In2PBi (I-42d), (110) surface, 6.7 Å film by PET-OMat-S+D3(BJ) (machine-learned potential) → surface energy 0.6 J/m²
trigonal AuPd2InSn2 (11-20) surface (P-3m1), 6.8-Å-thick slab by r2SCAN+SOC (remark: doubtful: it includes the strain energy of another functional's geometry) → surface energy 0.7 J/m²
tetragonal Ir2PdGa3 (110) surface (P4/mmm), 10.3-Å-thick slab by r2SCAN+D3(BJ)+SOC → surface energy 1.8 J/m²
trigonal NiCu2 (0001) surface (P-3m1), 12.2-Å-thick slab by HSE12s (remark: doubtful: it includes the strain energy of another functional's geometry) → surface energy 1.3 J/m²